Simulation summary

compound, system, method, remark, oxygen-17 quadrupolar coupling C_Q [MHz]
amorphous InGaZnO4, "O atom (bonded to 1 In, 1 Ga and 2 Zn at 1.85 to 2.24 Å), defect-free, quenched sample 2", HSE06 on r2SCAN geometries, "such values missed their lab check; a learned potential made the glass; the sign means little, as η is near 1", -2.79